Simulation summary

Within HSE06 hybrid DFT, an O vacancy with added F near the interface of monoclinic HfO2(001) on amorphous SiO2 (2.5 Å into the monoclinic HfO2 from interface 1) (remark: one site in one model; not checked against measurements) is found to have an energy required to remove the F atom to a free neutral atom at fixed defect charge +1 of 6.62 eV, a binding energy (positive if bound) relative to a free F atom (Fermi level at the VBM of monoclinic HfO2) of 3.02 eV, a binding energy (positive if bound) relative to a free F atom (Fermi level at mid-gap of monoclinic HfO2) of 5.86 eV and a binding energy (positive if bound) relative to a free F atom (Fermi level at the CBM of monoclinic HfO2) of 3.61 eV.

Within r2SCAN meta-GGA, V_N + F near the Al₂O₃/GaN(0001) interface (interface 2 (Al₂O₃ on N-polar GaN(0001̄)), 0.9 Å into the GaN) (remark: one site in one model; a lower state of another sort isn't counted; not checked against measurements) is found to have a fluorine binding energy referenced to the free atom (Fermi energy at the GaN valence-band maximum, positive if favourable) of 6.25 eV.